Simulation summary

Compound	Theory	Remark	Electronic dielectric constant	Total static dielectric constant
glassy Si0.61Ba0.26La0.13O1.368N0.204	r2SCAN+rVV10	a learned potential made the glass	2.99	11.2
amorphous Si92B8 oxynitride with 60% N	r2SCAN+rVV10	a learned potential made the glass	3.32	6.43
glassy 52.2B2O3·21.7Li2O·26.1SiO2	r2SCAN+rVV10	a learned potential made the glass	2.31	4.82
glassy (SnO2)0.77(ZnO)0.23	r2SCAN+rVV10	a learned potential made the glass	4.32	15.5